formula & symmetry & case & functional & result \\
\hline
Hf2Zr2NbC3N2 & Imm2 & -3% biaxial strain in the (100) plane & DFT (r2SCAN) & longest distance from N to its first shell of neighbours 2.328 Å; strain normal to the (100) plane 1.761 % \\
CrFeCo2N4 & Cm & -1% biaxial strain in the (001) plane & DFT (r2SCAN) & longest distance from N to its first shell of neighbours 1.876 Å; strain normal to the (001) plane 1.348 % \\
orthorhombic ordered Hf1.5Ti0.5N & Amm2 & - & DFT (PBEsol) & longest distance from N to its first shell of neighbours 2.219 Å \\
ScBN2 & Cm & +1.6% biaxial strain in the (100) plane & DFT (PBEsol) & longest distance from N to its first shell of neighbours 2.346 Å; strain normal to the (100) plane -0.935 % \\
InGaN2 & Cm & -3% uniaxial strain along [001] & DFT (PBEsol) & longest distance from N to its first shell of neighbours 2.183 Å; mean transverse strain 0.787 % \\
monoclinic HfZr5N6 & C2/m & uniaxially strained by +1.5% along [001] & DFT (PBE) & longest distance from N to its first shell of neighbours 2.331 Å; mean transverse strain -0.369 % \\
NbCrN2 & Pmm2 & - & DFT (PBEsol) & longest distance from N to its first shell of neighbours 2.155 Å \\
monoclinic ordered Hf0.5Zr0.5N & C2/m & uniaxially strained by +2% along [100] & DFT (PBE) & longest distance from N to its first shell of neighbours 2.327 Å; mean transverse strain -0.563 % \\